Simulation summary

hybrid DFT (HSE06) run on scheelite-type CaWO4 finished: formation energy = -2.7 eV per atom; vs observed: formation enthalpy -392.5 kcal/mol (298 K)
optB86b-vdW run on BaMo3Se3 in P63/m, no. 176 (remark: doubtful: it includes the strain energy of another functional's geometry) finished: formation energy = -0.9 eV per atom
SCAN+rVV10 run on LiRuO3 in C2/m, no. 12 finished: formation energy = -1.5 eV per atom
DFT-LDA run on MnHgTe2 in R-3m, no. 166 (remark: doubtful: it includes the strain energy of another functional's geometry) finished: formation energy = -0.1 eV per atom